Compound; Space group; System; Functional; Remark; Highest zone-center phonon frequency [cm⁻¹]
chalcopyrite SnCdAs2; I-42d, #122; [110] axis strained uniaxially by +1%; PET-OMAD-S+D3(BJ) (machine-learned potential); without LO-TO splitting; 232
ordered Si0.125Ge0.875; P-4m2, #115; -; HSE12; without LO-TO splitting; 410
InLaTe2; R3m, #160; [11-20] axis strained uniaxially by -2%; r²SCAN; without LO-TO splitting; 136
Ag3AsSe4; P-43m, #215; (111) biaxial strain, ε = -2.4%; HSE; without LO-TO splitting; 271